DFT results

Compound & Space group & System & Functional & Remark & Highest-frequency Γ mode without LO–TO splitting [cm⁻¹] \\
\hline
SrCuBiF & P4/nmm & - & HSEsol & without LO-TO splitting & 301 \\
InCl$_{2}$Br & C2/m, no. 12 & +4.5% shear deformation between [010] and [001] & DFT (LDA) & without LO-TO splitting & 287 \\
Sc$_{3}$AlSi$_{2}$ & Immm, no. 71 & +1.12% shear deformation between [100] and [010] & DFT-PBEsol & without LO-TO splitting & 378 \\
K$_{2}$SnZn$_{2}$Te$_{4}$ & C2/m, no. 12 & - & DFT-r2SCAN & without LO-TO splitting & 196 \\
BaLaCuO$_{4}$ & I4mm, no. 107 & (001) in-plane biaxial strain of +3% & DFT-PBEsol & without LO-TO splitting & 504 \\
K$_{2}$HfTaO$_{6}$ & Fm-3m, no. 225 & - & SevenNet-l3i5 (machine-learned potential) & without LO-TO splitting & 848 \\
BaPdSnSi$_{2}$ & I4mm, no. 107 & - & DFT-r2SCAN & without LO-TO splitting & 279 \\
MgCd7SSe7 & P3m1 & -0.5% biaxial strain in the (0001) plane & DFT-r2SCAN & without LO-TO splitting & 307 \\